First-principles data

Compound; Symmetry; Method; Formation energy [eV per atom]
SrV2(PO4)2·2H2O; C2/m, #12; r²SCAN+U; -2.22
SrZnOS; P212121; r2SCAN; -2.01
V3Ni2Rh3; Immm, #71; r2SCAN; -0.32
Ta2WRu5B2; P4/mbm, #127; r2SCAN; -0.46
Ti2MnPt2CuGa2; P-4m2; r2SCAN; -0.62
HgCo2Cl6; C2/c, #15; r²SCAN+U+rVV10; -0.89
CsPtO2; Cmcm; r²SCAN+rVV10; -1.06
Ca8Sn2Ge; C2/m, #12; r2SCAN; -0.52
C5H11NO; P21/c; r²SCAN+rVV10; -0.32
Na2NpO2Br4; C2/m, #12; r²SCAN+rVV10; -1.95
Mg4RhPd2Ag; R-3m, #166; r2SCAN; -0.53
Li2PaNpS4; P2/m, #10; r2SCAN; -1.79
CaCuNpSe3; Cmcm; r2SCAN; -1.61
TiCrSb; Pnma, #62; r2SCAN; -0.26
Mg4VPt15; P4/mmm, #123; r2SCAN; -0.62
Nb4Ru5Ir4; I4/m, #87; r2SCAN; -0.36
Y5CuIn4; P4/mmm, #123; r2SCAN; -0.54
CrMn2; P6_3/mmc, #194; r2SCAN; 0.19
TlPu3Br8; R-3m; r²SCAN+U; -1.78
NaNpVCl6; P-31c, #163; r²SCAN+U; -2.05
HfPd7As2; I4/mmm; r2SCAN; -0.58
GdRuO4; P-1; r2SCAN; -2.25
Ag7PSe6 argyrodite; -; r2SCAN; -0.17
Cr2Rh3Cu; P4/mmm, #123; r2SCAN; -0.09